Calculated properties

| formula | space group | case | functional | remark | axial component (A$_{∥}$ − A$_{iso}$)/2 of the ¹⁹⁵Pt hyperfine tensor [MHz] |
|---|---|---|---|---|---|
| wurtzite gallium nitride | - | platinum-for-gallium substitution (PtGa), charge +1, spin 1, about Cs symmetry, nucleus: Pt with 4 N at 1.99 to 2.11 Å, part of the defect and with the most spin | HSE06 | transition-metal guests' couplings missed their lab check; the ground state is unsure; the orbital term is left out, and may be large | -174 |
| zinc-blende GaAs | F-43m | Pt on Ga's site, charge +1, spin 1, about Cs symmetry, nucleus: Pt with 4 As at 2.42 to 2.44 Å, part of the defect and with the most spin | HSE06 | transition-metal guests' couplings missed their lab check; the ground state is unsure; sensitive to the k-mesh; the orbital term is left out, and may be large | -100 |
| α-Al2O3 | R-3c | Pt on Al's site, charge -2, spin 1/2, about C1 symmetry, nucleus: Pt with 3 O at 2.01 to 2.12 Å, part of the defect and with the most spin | HSE06 | transition-metal guests' couplings missed their lab check; this charge is never the stable one; the orbital term is left out, and may be large | -279 |
| diamond cubic silicon | Fd$\bar{3}$m, No. 227 | platinum–tellurium complex (PtSi–TeSi), charge +1, spin 1/2, about Cs symmetry, nucleus: Pt with 3 Si at 2.32 to 2.33 Å and 1 Te at 2.59 Å, part of the defect and with the most spin | PBEsol on HSE06 geometries | transition-metal guests' couplings missed their lab check; the orbital term is left out, and may be large | 198 |
| rutile (titanium dioxide) | - | platinum-for-titanium substitution (PtTi), charge +1, spin 1/2, about C1 symmetry, nucleus: Pt with 6 O at 1.90 to 1.99 Å, part of the defect, 1.9 Å from the atom with the most spin | PBEsol on HSE06 geometries | transition-metal guests' couplings missed their lab check; the orbital term is left out, and may be large | -143 |